formula & space group & system & theory & remark & lowest optical phonon at the zone centre (negative if imaginary) [cm⁻¹] \\
\hline
NaFeMnO$_{4}$ & Imma, No. 74 & - & PET-OMat-S (machine-learned potential) & not the ground state & 148.3 \\
wurtzite cadmium selenide & P6$_{3}$mc, No. 186 & shear strain of +1.5% between the [11-20] and [1-100] directions & DFT (PBEsol) & - & 32.51 \\